rev-vdW-DF2 run on the reaction CH3C(C)CH2* + O* → CH3C(C)CH* + OH* on W(110) finished: dTS(C-H), breaking bond = 1.52 Å, H-O bond length in the transition state (forming bond) = 1.20 Å, imaginary frequency of the transition state (magnitude, rigid slab) = 1275 cm-1, net atomic Bader charges summed over the adsorbate in the transition state = -2.16 e, ZPE correction to Ea,fwd = -0.10 eV